Crystal  Space group  System  Method  Remark  Result
CoNiBr4  P2/m  2D slab, layer count 1  PET-OMat-S (machine-learned potential)  doubtful: it includes the strain energy of another functional's geometry  ΔH_f -0.48 eV atom⁻¹
ScAl5N6  C2/m  nitrogen-site sulfur (site 2 of 2), 1/18 substitution  HSEsol  -  theoretical maximum bandgap in the neighbourhood of the Fermi energy 3.700 eV; theoretical E_gap (HOMO-LUMO) 0.000 eV